Computed values

Au7MgSr2 in P-4m2 by DFT-r2SCAN -> mean atoms-in-molecules (AIM) basin volume for Sr 18.6 Å^3, mean atoms-in-molecules (AIM) basin volume for Mg 6.7 Å^3, mean atoms-in-molecules (AIM) basin volume for Au 25.9 Å^3